Crystal, System, Method, Remark, Result
clean TiN(100) surface, "reaction Ru(dmbd)(CO)3 → Ru(dmbd)(CO)2* + CO* (Ru(dmbd)(CO)3 = tricarbonyl(2,3-dimethylbutadiene)ruthenium) at a full inhibitor layer of acetic acid (bound by AcOH → C2H3O2* + ½ H2; 5.6 per nm²), 1.78 nm² cell, gas at 10 Pa", transition-state theory on rev-vdW-DF2//r²SCAN+rVV10, "not checked against measurements; from a constrained structure, not a true saddle; with estimated vibrations", log10 of the reaction probability per collision (250 °C) -38.3
Pca2₁ ZrO2 with 6.25% Ge on the cation sites, "(001) film at -3% biaxial strain, one quasi-random Zr30Ge2O64 cell, lowest unconstrained path found for polarization reversal in 32 formula units", HSE06 on r²SCAN+rVV10 geometries, -, theoretical band gap (at the transition state) 5.5 eV
neutral Be atom interacting with a neutral O atom in vacuum, "lowest electronic state found, classical scattering by the repulsive part of the potential, by centre-of-mass energy", scalar-relativistic r²SCAN, not checked against measurements, momentum-transfer cross section (at 100 eV) 1.08 Å²; momentum-transfer cross section (at 300 eV) 0.460 Å²; momentum-transfer cross section (at 1000 eV) 0.159 Å²; momentum-transfer cross section (at 3000 eV) 0.0494 Å²
a-InGaZnO4 at a low density of 5.53 g/cm³, "O atom (neighbours Ga at 1.82 Å (which has 4 O), Ga at 1.86 Å (4 O), Zn at 2.02 Å (4 O); 2.41 Å from the defect) at an O vacancy (charge +2; the missing O was bonded to 3 Ga and 1 Zn; nearest metals Ga at 2.1 Å, Zn at 2.3 Å, Ga at 2.4 Å, Ga at 2.4 Å and Ga at 3.1 Å)", HSE06 ΔSCF on r²SCAN geometries, "not checked against measurements; a learned potential made the glass; without the cell's charged background, about 0.2 eV higher per unit of positive charge", core-level O 1s binding-energy shift (relative to its element's mean in the defect-free film) 0.94 eV